Simulation summary

francium tin arsenide (FrSnAs) (No. 186) by HSE06 => conduction-band effective mass 0.24 mₑ
cesium rubidium thallium antimonide (CsRbTlSb) (No. 44), (010) facet, 12.4 Å slab by r²SCAN => electron affinity χ 1.47 eV
In5Ga3Te4Se4 (Pm) by r2SCAN+D3(BJ) => lattice constant a 7.052 Å, cell parameter along the b axis 4.070 Å, c-axis lattice parameter 17.50 Å
Ga<sub>3</sub>In<sub>5</sub>As<sub>4</sub>Sb<sub>4</sub> (No. 1), neutral As<sub>Ga</sub> (site 2 of 3), calculated in a cell of 32 atoms by r²SCAN => average outward breathing displacement of the defect's nearest neighbours 0.098 Å, maximum host-atom displacement 0.213 Å
Au5Sn (R32), Fe substituting for Sn, 1 in 4 by r²SCAN => spin polarization P close to the Fermi level -14.02 %, largest single-site spin moment (m<sub>max</sub>) 3.458 Bohr magnetons
Cd2HgO3 (R-3m), (10-10) surface, 5.9 Å film by r2SCAN+D4 => γ<sub>surf</sub> 0.92 J m⁻²
CoPd, (0001) film, about 8 Å thick ({111} on the underlying cubic axes), with Ru for the outermost Pd by LDA => magnetization M 0.70 μ_B/atom
barium zinc oxide (Ba<sub>2</sub>ZnO<sub>3</sub>) (No. 15) by HSE06 (remark: doubtful: it includes the strain energy of another functional's geometry) => formation energy per atom -2.28 eV per atom
zirconium lead telluride (Zr<sub>5</sub>Pb<sub>3</sub>Te) (No. 193) by PBEsol => average DOS within approximately ±0.4 eV of the Fermi level 0.510 states/eV per atom
Al<sub>4</sub>In<sub>3</sub>P<sub>6</sub>As (No. 8), Pb<sub>Al</sub> (site 3 of 4), 1 out of 12 by HSE06 => energy of substitution 2.57 eV
V<sub>2</sub>Ti<sub>2</sub>C<sub>3</sub>N (11-20) surface (No. 166), 7.4 Å slab by HLE17 => work function Φ 4.58 eV
intermetallic Ag<sub>2</sub>In (010) surface (No. 62), 4.2 Å slab by r²SCAN => work function Φ 4.14 eV
InAl3As3Sb (P3m1), (11-20) surface, 10.4 Å film by LDA => electron affinity χ 3.98 eV
lithium barium phosphide (LiBaP) (No. 194), (11-20) facet, 9.0 Å slab by r²SCAN => ionization potential 2.94 eV
AlGa<sub>6</sub>BAs<sub>8</sub> (No. 6), neutral H<sub>i</sub>, calculated in a cell of 32 atoms by HSE06 (remark: doubtful: a missing or small moment may come from starting with too little spin, or none) => calculated largest energy gap near the Fermi level 0.320 eV, calculated HOMO-LUMO energy gap ΔE<sub>HL</sub> 0.000 eV, net spin magnetization integrated over the cell 0.000 Bohr magnetons, largest single-site spin moment (m<sub>max</sub>) 0.000 Bohr magnetons
Ga<sub>2</sub>In<sub>5</sub>PSb<sub>6</sub> (No. 8), neutral Ga<sub>In</sub> (site 1 of 5), 42-atom simulation cell, with respect to the elemental phases by PBEsol+D3 (remark: doubtful: it includes the strain energy of another functional's geometry) => E<sub>f</sub> -0.08 eV